Simulation summary

Formula & Space group & measured & Method & Result \\
\hline
Tl2GeSe3 & P-1 & band gap = 1.7 eV (triclinic) & HSE06 & computed VBM–CBM gap 1.60 eV \\
Y2O2Te & I4/mmm & - & r2SCAN & splitting of the top two valence bands 1.44 eV \\
Pt3In2Si & Cmcm & - & r2SCAN & reflectance at a wavelength of 450 nm 51 %; reflectance at a wavelength of 550 nm 56 %; reflectance at a wavelength of 633 nm 55 %; reflectance at a wavelength of 650 nm 55 % \\
KBe2ScF8 & C2/m & - & r2SCAN & CBM effective mass 24.00 mₑ \\
SrPd2Ag4 & I4/mmm & - & r2SCAN & DOS at the Fermi level 0.31 per eV per atom \\
ThGeO4 & I41/amd & - & r2SCAN & electron occupation of the 4p subshell per germanium atom 0.9; barycentre of the filled part of the Ge 4p band referenced to the valence band edge Ev -3.56 eV; electron occupation of the 2p subshell per oxygen atom 4.9; barycentre of the filled part of the O 2p band referenced to the valence band edge Ev -1.85 eV \\
Mg4Zn2Al & R-3m & - & r2SCAN & bandwidth of hyperbolic dispersion 0.00 eV; average imaginary part of the interband relative permittivity (800–2500 nm) 51 \\
CsNaOs2O8 & P-3m1 & - & HSE06 & computed VBM–CBM gap 1.55 eV \\